Calculated properties

Formula & Space group & System & Theory & Remark & m*_DOS,e (HSE06) [m₀] \\
\hline
AgAl3As2Te2 & P-4m2 & carriers: electrons & HSE06 with spin-orbit coupling where it matters, at 300 K & - & 0.75 \\
Sb4Cl13F7 & P1 & - & HSE06 with spin-orbit coupling where it matters, at 300 K & - & 0.82 \\
InSnBr3 & R3c & - & HSE06 with spin-orbit coupling where it matters, at 300 K & - & 2.51 \\
SiSe & Pmna & - & HSE06 with spin-orbit coupling where it matters, at 300 K & - & 0.84 \\
wurtz-kesterite Ag2ZnSiS4 & - & - & HSE06 with spin-orbit coupling where it matters, at 300 K & - & 0.23 \\
Ta2SbO6F & Imma & - & HSE06 with spin-orbit coupling where it matters, at 300 K & - & 0.61 \\
Ga2SiS & I-42d & - & HSE06 with spin-orbit coupling where it matters, at 300 K & - & 1.13 \\
AgBiP2Se6 & R-3 & carriers: electrons & HSE06 with spin-orbit coupling where it matters, at 300 K & - & 2.31 \\
defect chalcopyrite ZnIn2Se4 & - & - & HSE06 with spin-orbit coupling where it matters, at 300 K & - & 0.15 \\
ScNbNi2Sn2 & R3m & - & HSE06 with spin-orbit coupling where it matters, at 300 K & - & 1.99 \\
Mg2Al2S5 & P-3m1 & - & HSE06 with spin-orbit coupling where it matters, at 300 K & - & 1.31 \\
Tl2BeCl4 & Pnma & carriers: electrons & HSE06 with spin-orbit coupling where it matters, at 300 K & - & 3.49 \\
Ag2ZnSnS4 & I-42m & - & HSE06 with spin-orbit coupling where it matters, at 300 K & - & 0.19 \\
Sr2In2SnS7 & P21/m & - & HSE06 with spin-orbit coupling where it matters, at 300 K & - & 1.37 \\
CuInSnSe4 & I-4 & - & HSE06 with spin-orbit coupling where it matters, at 300 K & - & 0.15 \\
In2Si2O7 & C2/m & - & HSE06 with spin-orbit coupling where it matters, at 300 K & - & 0.39 \\
Ag2MoCl6 & R-3 & - & HSE06 with spin-orbit coupling where it matters, at 300 K & without spin-orbit coupling & 1.23 \\